Simulation summary

[DFT-r2SCAN] As2CoMn2Ni (No. 115): ΔE_f = -0.33 eV per atom